DFT results

Formula; Symmetry; Method; Result
Pb2HfNbO6; #123; LAK; electronic density of states near the Fermi level (within about 0.2 eV) 0.359 states/eV per atom
CdTiO2Cl2; #25; PBE+D3(BJ); "lattice parameter a 3.395 Å; b-axis length 3.757 Å; unit-cell edge length c 8.537 Å; theoretical density 4.014 g/cm³; mean nearest-neighbour distance 2.162 Å"